DFT results

With r2SCAN meta-GGA, we obtain for FrH3KRb in #12 a mean clamped-ion dielectric constant of 2.857 and an isotropically averaged refractive index n(λ → ∞) of 1.690.